DFT results

## TlAsGe2N4 in I-4, no. 82
LDA results
volume: 13.7 Å³ per atom

## hexagonal close-packed Mg, (11-20)-plane biaxial strain: -1.6%
vdW-DF-cx results
remark: without LO-TO splitting
ω_max(Γ): 245 cm^-1
experiment: unstrained Mg (hcp, P63/mmc): highest zone-centre phonon 7.23 THz (290 K, Γ3+ mode, from force-constant fit to measured phonon data)